Computed values

Ra3Fe2AmO9 in #164
functional: r²SCAN+U
net magnetization: 0.00 Bohr magnetons per atom

SrCaCuO3 in #12
functional: r²SCAN+U
heat of formation: -2.42 eV per atom

CsTl(HF2)2 in #97
functional: r²SCAN
band gap Eg neglecting spin-orbit coupling (r2SCAN): 5.64 eV

CrRuIrGa in #216
functional: r²SCAN
hull distance: 0.0 meV/atom
cohesion energy: 5.33 eV per atom
crystallographic density Dx: 12.8 g/cc
formation enthalpy with spin-orbit coupling: -0.382 eV per atom